Simulation summary

crystal, space group, system, theory, remark, result
N₃NbTi₂, I4/mmm, -, r2SCAN, -, D(E) averaged from about 0.2 eV below to about 0.2 eV above EF 0.411 states/eV per atom
In₂LiMg, F-43m, -, revPBE, -, E_form -0.10 eV/atom
CoOSSr, Pmmm, at 6 GPa, PBE, -, D(E) averaged from about 0.2 eV below to about 0.2 eV above EF 0.660 states/eV per atom; average Fermi velocity 3.358 10⁵ m/s; spin polarisation in the vicinity of the Fermi level -75.52 %; largest local spin magnetic moment μ_spin 1.791 μ_B
Al₂Bi₃Ga₂Sb, Pm, -, MACE-MPA-0 (machine-learned potential), doubtful: it relaxed to a cell whose proportions differ from the given one's by over 8%, volume per atom 30.9 Å3/atom